Computed values

Within r2SCAN+rVV10, the reaction SiHCl(g) + H* → SiH2Cl* (insertion in a surface bond) at a surface Si atom at a step's edge on H-covered Si(001)-2×1 with unrebonded SB steps (4.73 nm² cell) is found to have a TS distance between the two Si atoms that become bonded of 2.38 angstrom, a R(Si-H) in the transition-state geometry, new bond of 1.67 angstrom, a d(Si–H) at the TS (bond cleaved) of 1.77 angstrom and a lower bound on ν_imag at the transition state of 255 1/cm.